Within r2SCAN, the F(O)–Cl(O) complex in α-Al2O3 (charge state 0) (remark: such values missed their lab check) is found to have an initial-state O 1s binding-energy shift from the perfect crystal (one atom 2.4 Å from the defect's centre, the lower in value of 2 sorts there) of -1.14 eV, an initial-state O 1s binding-energy shift from the perfect crystal (one atom 2.4 Å from the defect's centre, the higher in value of 2 sorts there) of -0.26 eV, an initial-state O 1s binding-energy shift from the perfect crystal (one atom 2.7 Å from the defect's centre) of 0.42 eV, an initial-state O 1s binding-energy shift from the perfect crystal (one atom 3.2 Å from the defect's centre, the lower in value of 2 sorts there) of -0.06 eV, an initial-state O 1s binding-energy shift from the perfect crystal (one atom 3.2 Å from the defect's centre, the higher in value of 2 sorts there) of 0.09 eV and an initial-state O 1s binding-energy shift from the perfect crystal (one atom 3.3 Å from the defect's centre, the lower in value of 2 sorts there) of -0.87 eV.

Within r2SCAN, the Ge(Si)–As(Si) complex in alpha-quartz SiO2 in P3221 (charge state +1) (remark: such values missed their lab check) is found to have an initial-state O 1s binding-energy shift from the perfect crystal (one atom 0.7 Å from the defect's centre) of 2.63 eV, an initial-state O 1s binding-energy shift from the perfect crystal (one atom 2.3 Å from the defect's centre, the lower in value of 2 sorts there) of 1.26 eV, an initial-state O 1s binding-energy shift from the perfect crystal (one atom 2.3 Å from the defect's centre, the higher in value of 2 sorts there) of 2.50 eV, an initial-state O 1s binding-energy shift from the perfect crystal (one atom 2.7 Å from the defect's centre, the lower in value of 2 sorts there) of 1.18 eV, an initial-state O 1s binding-energy shift from the perfect crystal (one atom 2.7 Å from the defect's centre, the higher in value of 2 sorts there) of 2.49 eV and an initial-state O 1s binding-energy shift from the perfect crystal (one atom 2.9 Å from the defect's centre, the lower in value of 2 sorts there) of 1.16 eV.

The Ge(Zr)–F(O) complex in monoclinic ZrO2 (net charge -1, at the O lattice position having 3 Zr atoms 2.05 to 2.16 Å away) was studied in r2SCAN (remark: such values missed their lab check), where its initial-state O 1s binding-energy shift from the perfect crystal (one atom 3.2 Å from the defect's centre, the higher in value of 2 sorts there) equals -0.06 eV, its initial-state O 1s binding-energy shift from the perfect crystal (one atom 3.3 Å from the defect's centre) equals -0.05 eV, its initial-state O 1s binding-energy shift from the perfect crystal (one atom 3.5 Å from the defect's centre) equals -0.17 eV, its initial-state O 1s binding-energy shift from the perfect crystal (one atom 3.6 Å from the defect's centre, the lower in value of 2 sorts there) equals -0.20 eV, its initial-state O 1s binding-energy shift from the perfect crystal (mean over 2 atoms 3.6 Å from the defect's centre, the higher in value of 2 sorts there) equals -0.07 eV and its initial-state O 1s binding-energy shift from the perfect crystal (one atom 3.8 Å from the defect's centre) equals -0.24 eV.

The Al(Hf)–Al(Hf) complex in m-HfO2 (charge state 0) was studied in r2SCAN (remark: such values missed their lab check), where its initial-state O 1s binding-energy shift from the perfect crystal (mean over 2 atoms 0.7 Å from the defect's centre) equals 1.80 eV, its initial-state O 1s binding-energy shift from the perfect crystal (mean over 2 atoms 2.7 Å from the defect's centre) equals -0.13 eV, its initial-state O 1s binding-energy shift from the perfect crystal (mean over 2 atoms 2.8 Å from the defect's centre) equals -0.21 eV, its initial-state O 1s binding-energy shift from the perfect crystal (mean over 2 atoms 3.0 Å from the defect's centre) equals -0.22 eV, its initial-state O 1s binding-energy shift from the perfect crystal (mean over 2 atoms 3.3 Å from the defect's centre) equals -0.29 eV and its initial-state O 1s binding-energy shift from the perfect crystal (mean over 2 atoms 4.0 Å from the defect's centre) equals -0.15 eV.

The H(i)–C(O) complex in bixbyite In2O3 in Ia-3 (charge state +1) was studied in r2SCAN (remark: such values missed their lab check), where its initial-state O 1s binding-energy shift from the perfect crystal (one atom 2.0 Å from the defect's centre) equals 1.12 eV, its initial-state O 1s binding-energy shift from the perfect crystal (one atom 3.0 Å from the defect's centre, the 3rd highest in value of 3 sorts there) equals 0.25 eV, its initial-state O 1s binding-energy shift from the perfect crystal (one atom 3.0 Å from the defect's centre, the 2nd highest in value of 3 sorts there) equals 0.33 eV, its initial-state O 1s binding-energy shift from the perfect crystal (one atom 3.0 Å from the defect's centre, the highest in value of 3 sorts there) equals 0.71 eV, its initial-state O 1s binding-energy shift from the perfect crystal (one atom 3.1 Å from the defect's centre) equals 0.67 eV and its initial-state O 1s binding-energy shift from the perfect crystal (mean over 2 atoms 3.3 Å from the defect's centre) equals 0.33 eV.

The Va(Zr)–Va(O) complex in ZrHfO4 in Pc (polar orthorhombic phase, alternating Hf/Zr (001) layers, charge state -2, O site coordinated by 2 Zr (2.04–2.16 Å) and 1 Hf (2.13 Å)) was studied in r2SCAN (remark: such values missed their lab check), where its initial-state O 1s binding-energy shift from the perfect crystal (one atom 2.3 Å from the defect's centre) equals -0.80 eV, its initial-state O 1s binding-energy shift from the perfect crystal (one atom 2.6 Å from the defect's centre) equals -0.85 eV, its initial-state O 1s binding-energy shift from the perfect crystal (one atom 2.8 Å from the defect's centre, the 3rd highest in value of 3 sorts there) equals -1.08 eV, its initial-state O 1s binding-energy shift from the perfect crystal (one atom 2.8 Å from the defect's centre, the 2nd highest in value of 3 sorts there) equals -1.01 eV, its initial-state O 1s binding-energy shift from the perfect crystal (one atom 2.8 Å from the defect's centre, the highest in value of 3 sorts there) equals -0.13 eV and its initial-state O 1s binding-energy shift from the perfect crystal (one atom 3.0 Å from the defect's centre) equals -0.09 eV.

An Au(Ga) center in ZnGaInO4 in P2/m (row-ordered Ga/Zn, charge state 0) was studied in r2SCAN (remark: such values missed their lab check), where its initial-state O 1s binding-energy shift from the perfect crystal (mean over 2 atoms 2.0 Å from the defect's centre, the 3rd highest in value of 3 sorts there) equals 0.38 eV, its initial-state O 1s binding-energy shift from the perfect crystal (one atom 2.0 Å from the defect's centre, the 2nd highest in value of 3 sorts there) equals 0.75 eV, its initial-state O 1s binding-energy shift from the perfect crystal (one atom 2.0 Å from the defect's centre, the highest in value of 3 sorts there) equals 1.08 eV, its initial-state O 1s binding-energy shift from the perfect crystal (one atom 2.5 Å from the defect's centre) equals -0.72 eV, its initial-state O 1s binding-energy shift from the perfect crystal (one atom 3.5 Å from the defect's centre) equals 0.05 eV and its initial-state O 1s binding-energy shift from the perfect crystal (one atom 4.2 Å from the defect's centre) equals -0.30 eV.